compound & system & method & remark & vertical PL energy, valence band hole captured by the defect at q = +1 [eV] & vertical optical ionization energy, hole to the valence band, initial charge state +2 [eV] \\
\hline
monoclinic hafnium(IV) oxide & substitutional Re impurity at the Hf site (ReHf), N↑ − N↓ equivalent to 1 μB at q = +2 and 2 μB at q = +1 & DD-r²SCAN & the host also self-traps holes; such values missed their lab check & 1.13 & 3.15 \\